We ran PBEsol on HSE06 geometries on the As_N–Mg_Ga complex in hexagonal gallium nitride (charge 0, spin 1/2, about C3v symmetry, nucleus: Ga with 4 N at 1.93 to 2.00 Å, 4.88 Å from the atom with the most spin, mean of 3 alike) (remark: the isotropic part lacks core polarization) and found that its isotropic ⁶⁹Ga hyperfine coupling a is -0.20 MHz and its axial ⁶⁹Ga hyperfine coupling b (A∥ = a + 2b) is 3.64 MHz.
We ran PBEsol on HSE06 geometries on the La_Hf–W_Hf complex in monoclinic hafnium oxide (space group P21/c, monoclinic) (charge +2, spin 1/2, about C1 symmetry, nucleus: O with 2 Hf at 2.04 to 2.08 Å, 1 O at 2.09 Å and 1 La at 2.36 Å, 2.09 Å from the atom with the most spin) and found that its isotropic ¹⁷O hyperfine coupling a is -38.5 MHz, its axial ¹⁷O hyperfine coupling b (A∥ = a + 2b) is -63.4 MHz, its quadrupole coupling eQVzz/h of ¹⁷O is -5.74 MHz and its net spin on the atom (in its Voronoi cell) is 0.393 electrons.
When the gas-phase oxidative addition Mo(EtCp)2 + NH3 → MoH(EtCp)2(NH2) is calculated with PW6B95-D3(BJ)//ωB97X-D3(BJ) (remark: the same calculation in ωB97M-V missed its lab check on activation energies), the activation enthalpy at 298 K (from separated reactants, triplet path) is 152.4 kJ/mol.
When an O atom (bonded to 4 Zn; 3.93 Å from the defect) at interstitial H (charge -1; as a hydroxyl; nearest metals Zn at 2.4 Å, Zn at 2.6 Å, Zn at 2.7 Å, Zn at 2.9 Å and Zn at 3.0 Å) in amorphous InZnO_x (In/Zn = 1/5) is calculated with LAK on r2SCAN geometries (remark: such values missed their lab check; a learned potential made the glass; it may ionize in a larger cell; metals trap two of the electrons, and in HSE06 such forms are almost never as stable as charge +1), the quadrupole coupling C_Q of ¹⁷O is -1.79 MHz.
We ran r2SCAN meta-GGA on Hf_Ga-substituted α-Ga2O3 (R-3c) at an Hf fraction of 1.56% on the Ga site, 6.5×10²⁰ cm⁻³ (regularly spaced neutral dopants, constrained to the pristine r2SCAN cell) (remark: the same calculation in HSE06 missed its lab check) and found that its change from spin-orbit coupling in the optical effective mass (undoped host with as many electrons in rigid bands) is 0.0 %.
We ran r2SCAN meta-GGA on the S_Ge–Sn_Ge complex in germanium-I (net spin moment: 0 μB for charge +2, 1 μB for charge +1) (remark: depends on the cell's size; this method missed its lab check) and found that its transition level above valence band (+2/+1) is 0.07 eV and its transition level below conduction band (+2/+1) is 0.37 eV.
We ran HSE06 hybrid DFT on the W_Hf–O_i complex in HZO (HfZrO4) (space group Pc, monoclinic) (polar orthorhombic phase, Hf and Zr in alternate (001) planes, charge +1, spin 1/2, about C1 symmetry, nucleus: O with 1 W at 1.91 Å, 1 O at 1.97 Å, 1 Hf at 2.18 Å and 1 Zr at 2.46 Å, part of the defect, 1.97 Å from the atom with the most spin) (remark: this charge is never the stable one) and found that its isotropic ¹⁷O hyperfine coupling a is -70.1 MHz, its axial ¹⁷O hyperfine coupling b (A∥ = a + 2b) is -59.8 MHz, its net spin on the atom (in its Voronoi cell) is 0.358 electrons, its net s spin on the atom (in its PAW sphere) is 0.011 electrons and its net p spin on the atom (in its PAW sphere) is 0.313 electrons.
We ran ωB97M-V//r2SCAN+rVV10 with a CCSD(T) cluster correction on the reaction O-V(NEtMe)3* + H2O → O-V(NEtMe)2(OH)* + HNEtMe (co-reactant's ligand exchange; following O-H* + V(NEtMe)4 → O-V(NEtMe)3* + HNEtMe; the grafted V is bonded to one O of the surface) on α-cristobalite SiO2(101) with 4.9 single silanols per nm² (1.63 nm² cell) (remark: not checked against measurements) and found that its adsorption energy before reaction (negative if bound) is -0.59 eV, its reaction energy (from the separated reactants to the separated products) is 0.01 eV, its reaction energy (from the separated reactants to the adsorbed products, before desorption) is -0.79 eV and its desorption energy of the gaseous product is 0.80 eV.
When Pt_C in dimolybdenum carbide (Mo2C) (space group Pbcn, orthorhombic) (Δμi ≤ 0 and vacancy E_f ≥ 0 as the only bounds on the rich limits, no limits from other compounds) is calculated with RPBE on r2SCAN geometries (remark: not checked against measurements), the solution energy (Mo-rich, Pt from bulk Pt) is 4.54 eV and the solution energy (C-rich, Pt from bulk Pt) is 5.08 eV.
When Te on Si's site next to Te on Si's site in diamond cubic Si (space group Fd-3m) (charge +1, spin 1/2, about C3v symmetry, nucleus: Si with 3 Si at 2.33 to 2.34 Å and 1 Te at 2.57 Å, with the most spin, mean of 3 alike) is calculated with r2SCAN on HSE06 geometries (remark: probably depends on the cell's size; the isotropic part lacks core polarization), the isotropic ²⁹Si hyperfine coupling a is -17.8 MHz and the axial ²⁹Si hyperfine coupling b (A∥ = a + 2b) is -9.78 MHz.
When C on O's site next to Ga on In's site in bixbyite In2O3 (space group Ia-3) (charge +3, spin 1/2, on the In site with 6 O at a mean 2.19 Å, about C1 symmetry, nucleus: In with 5 O at 2.08 to 2.29 Å, 6.24 Å from the atom with the most spin) is calculated with HSE06 hybrid DFT (remark: probably depends on the cell's size), the quadrupole coupling eQVzz/h of ¹¹⁵In is 219 MHz, the field-gradient asymmetry η is 0.78, the net spin on the atom (in its Voronoi cell) is 0.012 electrons, the net s spin on the atom (in its PAW sphere) is 0.009 electrons and the net p spin on the atom (in its PAW sphere) is 0.002 electrons.
We ran r2SCAN + T-matrix and Boltzmann transport on Na_B in c-boron arsenide (q = -2, Na displaced from the lattice site on relaxation, similar to a vacancy–interstitial complex, without phonon–carrier scattering) (remark: this method missed its lab check on dopants that give free carriers) and found that its lattice thermal conductivity at 300 K (1e17 defects/cm³) is 1400 W/(m K), its lattice thermal conductivity at 300 K (1e18 defects/cm³) is 1040 W/(m K), its lattice thermal conductivity at 300 K (1e19 defects/cm³) is 359 W/(m K) and its lattice thermal conductivity at 300 K (1e20 defects/cm³) is 96.4 W/(m K).
When the Al_Zn–Na_Zn complex in B4 zinc oxide (charge 0, C1 symmetry, local vibrational mode: the 6th highest of 7, in a phonon gap) is calculated with r2SCAN meta-GGA, the angle of the motion from the c axis (for the defect's Al) is 83 degrees.
We ran r2SCAN meta-GGA on an O atom (bonded to 2 Ga and 1 Zn; 3.75 Å from the defect) at interstitial H (charge +1; as a hydroxyl; nearest metals Ga at 2.4 Å, Ga at 2.6 Å, Zn at 2.6 Å, Ga at 2.6 Å and Zn at 3.2 Å) in amorphous Ga-Zn oxide (Ga:Zn = 2:1) (remark: such values missed their lab check; a learned potential made the glass) and found that its quadrupole coupling C_Q of ¹⁷O is 4.54 MHz and its field-gradient asymmetry η is 0.03.
We ran HSE06 ΔSCF on r2SCAN+rVV10 geometries on a surface N atom (bonded to 2 Si, and to C of the adsorbate; 0.2 Å below the adsorbate-free surface's top heavy atom) beside reacted hexafluorobutadiene (split into C2F3 (on N and Si), C2F2 (on N and Si) and F (on Si)) on bare (0001) β-Si3N4 (surface coverage 0.67 nm⁻²) (remark: its lab check passed, but had no case like this; the surface is metastable, as it has a lower form; other products may be lower; less sure, as electrons probably drifted into a level that the hole pulls down) and found that its core-level N 1s binding energy (from the vacuum level of the adsorbate-free surface, calibrated to one measured line) is 405.68 eV and its core-level N 1s binding-energy shift (relative to the substrate's own line) is 3.03 eV.
We ran HSE06 hybrid DFT on As on Ga's site with added H near the interface of Al2O3 on As-terminated In0.5Ga0.5As(001) (5.5 Å below the upper Al2O3/As-terminated In0.5Ga0.5As(001) interface (interface 1), in the In0.5Ga0.5As) (remark: one site in one model; the passivant doesn't stay bonded at the defect; not checked against measurements) and found that its binding energy (positive if bound) relative to a free H atom (charge +1 before and after) is 2.05 eV, its binding energy (positive if bound) relative to a free H atom (Fermi level at the VBM of In0.5Ga0.5As) is 1.98 eV, its binding energy (positive if bound) relative to a free H atom (Fermi level at mid-gap of In0.5Ga0.5As) is 2.02 eV and its binding energy (positive if bound) relative to a free H atom (Fermi level at the CBM of In0.5Ga0.5As) is 1.76 eV.
When the reaction cyclo[CH(SiI)CHCHCHCH]* → (Cp)* + SiI* on Si/Ti-terminated C54-TiSi2(131) (axes a < b < c) is calculated with harmonic transition-state theory on rev-vdW-DF2 (remark: this method missed its lab check on barriers), the log10 of the forward rate constant in s⁻¹ (200 °C) is 5.3, the log10 of the forward rate constant in s⁻¹ (300 °C) is 6.8, the log10 of the forward rate constant in s⁻¹ (400 °C) is 7.8 and the log10 of the backward rate constant in s⁻¹ (300 °C, per site at unit coverages) is -5.3.
When a Zn atom (bonded to 4 O at 1.91 to 2.04 Å) in amorphous GaZnO_x (Ga/Zn = 1/2) (quenched sample no. 3, free of defects) is calculated with HSE06 on r2SCAN geometries (remark: such values missed their lab check; a learned potential made the glass), the quadrupole coupling C_Q of ⁶⁷Zn is 16.5 MHz.
We ran binary-encounter-Bethe (BEB) theory on G0W0 levels//ωB97X-D3(BJ) on gaseous RuCp (name: (cyclopentadienyl)ruthenium) (remark: not checked against measurements) and found that its electron-impact ionization rate coefficient (Maxwellian electrons, kT = 2 eV) is 2.9e-15 m³/s, its electron-impact ionization rate coefficient (Maxwellian electrons, kT = 3 eV) is 1.3e-14 m³/s, its electron-impact ionization rate coefficient (Maxwellian electrons, kT = 5 eV) is 5.3e-14 m³/s and its electron-impact ionization rate coefficient (Maxwellian electrons, kT = 10 eV) is 2e-13 m³/s.
When Nb_Al in α-alumina (space group R-3c, rhombohedral) (net spin moment: 2 μB for charge 0, 3 μB for charge -1) is calculated with r2SCAN meta-GGA (remark: such values missed their lab check), the relaxation energy (charge 0, from the geometry of charge -1) is 1.10 eV, the Huang Rhys factor (charge 0, from the geometry of charge -1) is 13, the effective phonon energy (charge 0, along the 0/-1 configuration coordinate) is 74 meV, the relaxation energy (charge -1, from the geometry of charge 0) is 1.07 eV, the Huang Rhys factor (charge -1, from the geometry of charge 0) is 13 and the effective phonon energy (charge -1, along the 0/-1 configuration coordinate) is 71 meV.
When an O atom (bonded to 2 Hf at 2.12 to 2.26 Å and 2 Zr at 2.17 to 2.23 Å; 3.6 Å from the defect's centre; 4.1 Å into the orthorhombic Hf0.5Zr0.5O2 from the electrode's outer plane that the polarization points towards) at interstitial H (1.4 Å outside the electrode's outer plane that the polarization points towards) in a stack of o-phase Hf0.5Zr0.5O2 with W(001) top and bottom electrodes is calculated with PBEsol ΔSCF on r2SCAN geometries (remark: atoms' shifts narrowly missed their lab check; one small model of the interface; the oxide's binding energies are probably too high), the core-level O 1s binding energy (from the Fermi level, calibrated to one measured line) is 531.39 eV.
We ran HSE06 hybrid DFT on Sc on Hf's site near the interface of monoclinic HfO2(001) on amorphous SiO2 (site bonded to 7 O atoms, 1.1 Å on the monoclinic HfO2 side of interface 2) (remark: one site in one model) and found that its net spin moment (charge state 0) is 1 μB, its length of the Sc atom's shortest bond, to O (charge state 0) is 1.913 Å, its intrinsic atomic orbital (IAO) charge of the Sc atom (charge state 0) is 1.40 e and its largest Hirshfeld spin of one atom, on O (charge state 0) is 0.49 μB.
When the reaction Cl(g) → Cl(surface) on initially bare Ir(100), after adsorbing 0.9 Cl per nm² (1.18 nm² cell) is calculated with r2SCAN+rVV10 (remark: this method missed its lab check), the mean reaction energy (from zero up to this coverage) is -3.66 eV.
When an O atom (bonded to 2 Ga and 1 Zn; 1.92 Å from the defect) at interstitial H (charge +1; as a hydroxyl; nearest metals Ga at 2.4 Å, Ga at 2.4 Å, Ga at 2.8 Å, Zn at 2.9 Å and Ga at 3.0 Å) in amorphous GaZnO_x (Ga/Zn = 5/1) is calculated with r2SCAN meta-GGA (remark: such values missed their lab check; a learned potential made the glass), the quadrupole coupling C_Q of ¹⁷O is 4.78 MHz and the field-gradient asymmetry η is 0.57.
We ran LAK on r2SCAN geometries on the P-4m2 phase of Si3Ge with gallium substituted for 1.56% of its germanium atoms (1.9×10²⁰ dopants per cm³) (ordered alloy, neutral dopants in a periodic supercell, undoped r2SCAN lattice parameters, without SOC) (remark: not checked against measurements) and found that its dopant scattering potential for holes (rms matrix element times cell volume, between states 0.40 Å⁻¹ apart and 0.08 eV from the band edge) is 220 eV Å³.
When hydrogen transfer from adsorbed SiH3Br to the Si-terminated HfSi(210) surface (b < c < a setting) to form adsorbed SiH2Br is calculated with harmonic transition-state theory on RPBE//rev-vdW-DF2 (remark: it probably has a faster way to split), the log10 of the forward rate constant in s⁻¹ (200 °C) is 10.4, the log10 of the forward rate constant in s⁻¹ (300 °C) is 11.0, the log10 of the forward rate constant in s⁻¹ (400 °C) is 11.3, the log10 of the backward rate constant in s⁻¹ (300 °C, per site at unit coverages) is 10.9 and the log10 of the reaction probability per collision from the gas (300 °C) is 0.0.
We ran r2SCAN+rVV10 on the reaction NH3(g) + H* → NH2* + H2(g) (exchange with a surface group; the two bonds swap partners) at a surface Si atom on H-covered 4H-SiC(11-20) (1.07 nm² cell) (remark: charges from the smooth valence density) and found that its Bader charge of the reacting Si atom at the transition state is 2.80 e and its Bader charge of the reacting N atom at the transition state is -1.49 e.
When Y_Al in wurtzite aluminum nitride (space group P63mc, hexagonal) (charge +1, spin 1/2, about Cs symmetry, nucleus: Al with 4 N at 1.85 to 1.96 Å, 1.96 Å from the atom with the most spin) is calculated with DD-PBE0 on HSE06 geometries (remark: the isotropic part lacks core polarization), the isotropic ²⁷Al hyperfine coupling a is -20.2 MHz and the axial ²⁷Al hyperfine coupling b (A∥ = a + 2b) is 0.92 MHz.
When the reaction RhH(CO)4* → Rh(CO)4* + H* on Rh(111) precovered with 7.9 O per nm² (1.01 nm² cell) is calculated with rev-vdW-DF2 (remark: this method missed its lab check on clean surfaces' barriers; a ligand is bound by another atom than usual; the layer rearranges into a higher form than its reference, and a lower one may exist; an adsorbed state may be short-lived; it may split as it lands; the search may have missed a lower arrangement of the layer; the saddle is mainly another motion than the bond's breaking), the activation barrier from the adsorbed reactant is 0.15 eV.
We ran ωB97M-V/SMD//B3LYP-D4 on the transition state in the aqueous cleavage of the Si-H bond of SiH(GeH3)2-H (a cluster model of SiGe) by water (helped by H3PO4) (3 further explicit waters, etchant at 1 mol/L, direct path with no adduct; at this point: Si-O forms, Si-H breaks and 4 H transfers) and found that its Si-H Wiberg bond order (bond to the leaving group) is 0.40, its intrinsic atomic orbital charge on the central Si is 0.51 e, its intrinsic atomic orbital charge on the leaving H is -0.22 e and its Si-O Wiberg bond order (forming bond) is 0.35.
When O on P's site next to a vacancy of Ga in zinc-blende GaP (space group F-43m) (charge 0, spin 1, about C3v symmetry, nucleus: Ga with 4 P at 2.36 to 2.39 Å, 2.36 Å from the atom with the most spin, mean of 6 alike) is calculated with DD-PBE0 on HSE06 geometries, the net spin on the atom (in its Voronoi cell) is 0.021 electrons.
We ran PBEsol + Landauer transport on the asymmetric (-6 6 7)/(-7 7 5) boundary in a 12.7° [110] tilt bicrystal of CsCl-type NiAl (remark: the same calculation in r2SCAN missed its lab check on pure metals' clean boundaries; a form of nearly equal energy has another resistance) and found that its specific resistance is 0.362 fΩ m², its mean electron reflection probability is 28.1 % and its Landauer conductance per area is 0.7759 ×10¹⁵ S/m².